Computed values

formula, case, theory, remark, log10(R_Mo(110)/R_Si₃N₄) for uptake at 150 °C, log10(R_Mo(110)/R_Si₃N₄) for uptake at 250 °C, log10(R_Mo(110)/R_Si₃N₄) for uptake at 350 °C
bare Mo(110) versus amorphous Si3N4 with 4.3 NH2 and 4.3 NH per nm², "initial uptake of tricarbonyl(cycloheptatriene)molybdenum after the inhibitor 3-hexyne (100 Pa; a layer with a one-molecule gap in each cell wherever it stays), precursor at 10 Pa", transition-state theory on optB88-vdW//r²SCAN+rVV10 (no better than guessing on published processes), "r2SCAN+rVV10 missed its lab check on sticking probabilities; first steps on ideal surfaces, not a film's selectivity; one patch of a glass that a learned potential made; the slab has a lower form; this approach missed its lab check on selectivity; uptake on Mo(110) is rough", 12.3, 11.0, 9.8